LDA run on ScZr3N (Pm-3m, #221), neutral V_Zr, 35-atom simulation cell finished: density of states within about 0.4 eV of the Fermi energy = 0.960 states/eV per atom
LDA run on Mn6ZnGeN2 (P4/mmm, #123) finished: density of states within about 0.4 eV of the Fermi energy = 1.270 states/eV per atom, near-EF spin polarization = -9.07 %, highest spin magnetic moment among all atomic sites = 2.128 μ_B